crystal; symmetry; functional; enthalpy of formation [eV atom⁻¹]
MnLiP2O7; C2, no. 5; r2SCAN+U; -2.44
Na2La3O(BO3)3; Cm; r²SCAN; -3.02